Computed values

Q: What does MGGAC give for HfSnS4 [P-3m1]?
A: The harmonic mean of the directional hole effective masses is 1.214 mₑ.

Q: What does GGA-PBEsol give for In5AlP4Sb2 [P3m1]?
A: The wavenumber of the lowest-lying optical phonon at the Brillouin zone centre (negative if imaginary) is 24.58 1/cm.